Simulation summary

amorphous InGaZnO₄ with a low mass density of 4.75 g cm⁻³, O atom (bonded to 2 In and 2 Zn; to 2 In, 1 Ga and 1 Zn without the defect; 2.18 Å from the defect) at an O vacancy holding one H (charge -1; as H on metal; the missing O was bonded to 1 In, 1 Ga and 2 Zn; nearest metals Zn at 1.7 Å, Ga at 2.0 Å, Zn at 2.3 Å, In at 2.5 Å and Zn at 3.2 Å) by LAK on r2SCAN geometries (remark: such values missed their lab check; a learned potential made the glass; it may ionize in a larger cell; metals trap two of the electrons, and in HSE06 such forms are almost never as stable as charge +1) -> ¹⁷O quadrupolar coupling constant C_Q -1.19 MHz